Computed values

crystal  symmetry  case  method  result
WMoSi4  P2  (001)-plane biaxial strain: -2.4%  DFT-PBEsol  longest Si–neighbour distance in the first coordination sphere 2.714 angstrom; strain along the (001) plane normal 1.385 %
CoNiSi4  C2/m  -1.5% biaxial strain in the (010) plane  DFT-PBE  longest Si–neighbour distance in the first coordination sphere 2.707 angstrom; strain along the (010) plane normal 1.137 %
Zr2Ti2Hf3Si5  C2  under an applied pressure of 3 GPa  DFT-r2SCAN  longest Si–neighbour distance in the first coordination sphere 3.600 angstrom; volumetric strain -2.252 %
HfNiSi2  Pmma  -  DFT-PBE  longest Si–neighbour distance in the first coordination sphere 2.769 angstrom
silicon dioxide  Ama2  (100)-plane biaxial strain: -2%  DFT-PBEsol  longest Si–neighbour distance in the first coordination sphere 1.623 angstrom; strain along the (100) plane normal 0.307 %
Ti4Si3Ge  Pmmm  (010)-plane biaxial strain: -2%  DFT-PBEsol  longest Si–neighbour distance in the first coordination sphere 2.881 angstrom; strain along the (010) plane normal 2.862 %
GeSi3C  Cm  +3% biaxial strain in the (001) plane  DFT-PBEsol  longest Si–neighbour distance in the first coordination sphere 2.400 angstrom; strain along the (001) plane normal -2.164 %
NbTiSi4  C2/m  (001)-plane biaxial strain: +1.5%  DFT-r2SCAN  longest Si–neighbour distance in the first coordination sphere 2.894 angstrom; strain along the (001) plane normal -0.921 %
Ge3Si5  Pmm2  +2% biaxial strain in the (001) plane  DFT-PBEsol  longest Si–neighbour distance in the first coordination sphere 2.424 angstrom; strain along the (001) plane normal -1.678 %
Hf3Co2Si3  Cmcm  -  DFT-PBE  longest Si–neighbour distance in the first coordination sphere 2.992 angstrom
ZrTiSi2  Pmn2_1  (001)-plane biaxial strain: -1%  DFT-PBE  longest Si–neighbour distance in the first coordination sphere 2.940 angstrom; strain along the (001) plane normal 0.521 %
Ni2GeSi  Pmm2  +1% uniaxial strain along [100]  DFT-PBE  longest Si–neighbour distance in the first coordination sphere 2.773 angstrom; mean lateral strain ε_lat -0.504 %
MoGeSi  Cmmm  uniaxial [001] strain of +1.2%  DFT-PBE  longest Si–neighbour distance in the first coordination sphere 2.735 angstrom; mean lateral strain ε_lat -0.162 %
PtPd2NiSi4  Pm  (001)-plane biaxial strain: -2.4%  DFT-PBE  longest Si–neighbour distance in the first coordination sphere 2.800 angstrom; strain along the (001) plane normal 2.518 %
PdNiSi2  P21/m  -0.75% biaxial strain in the (001) plane  DFT-PBEsol  longest Si–neighbour distance in the first coordination sphere 2.728 angstrom; strain along the (001) plane normal 0.566 %
W2GeSi3  Cmmm  -  DFT-PBEsol  longest Si–neighbour distance in the first coordination sphere 2.677 angstrom
Mg2CdIn2SiO8  Cm  (001)-plane biaxial strain: -0.8%  DFT-r2SCAN  longest Si–neighbour distance in the first coordination sphere 1.791 angstrom; strain along the (001) plane normal 0.983 %
Ge5SiN8  Pm  uniaxial [010] strain of +1.5%  DFT-PBE  longest Si–neighbour distance in the first coordination sphere 1.808 angstrom; mean lateral strain ε_lat -0.290 %
CoPtPd2Si4  Pm  uniaxial [010] strain of +2%  DFT-PBEsol  longest Si–neighbour distance in the first coordination sphere 2.662 angstrom; mean lateral strain ε_lat -0.795 %
Zr2MoRu3Si3  Amm2  uniaxial [100] strain of -2%  DFT-r2SCAN  longest Si–neighbour distance in the first coordination sphere 2.791 angstrom; mean lateral strain ε_lat 0.762 %
Pt3PdSi4  Pm  uniaxial [100] strain of -2%  DFT-PBE  longest Si–neighbour distance in the first coordination sphere 2.863 angstrom; mean lateral strain ε_lat 0.633 %
HfTi3Si8  C222  (001)-plane biaxial strain: -3.6%  DFT-PBE  longest Si–neighbour distance in the first coordination sphere 3.294 angstrom; strain along the (001) plane normal 0.993 %
Co4Ge7Si  C2  -1.5% uniaxial strain along [100]  DFT-PBE  longest Si–neighbour distance in the first coordination sphere 2.413 angstrom; mean lateral strain ε_lat 0.413 %
jadeite (NaAlSi2O6)  C2/c  +0.75% biaxial strain in the (001) plane  DFT-r2SCAN  longest Si–neighbour distance in the first coordination sphere 1.644 angstrom; strain along the (001) plane normal -0.363 %